Ag₅Br₂F₃ (C2/m, no. 12) was studied in r2SCAN shifted to the HSE06 gap, where its calculated onset above band gap equals 0.62 eV, its onset of direct absorption at 10 per μm equals 3.76 eV, its direct absorption at 589 nm equals 1.0 per μm and its efficiency of an ideal solar cell 0.5 μm thick by direct absorption equals 14.1 %.
Within DFT-r2SCAN, Mn2Fe (Cmcm) is found to have a field gradient Vzz (Fe) of 4.23 ×10²¹ V/m² and a field gradient's asymmetry (Fe) of 0.64.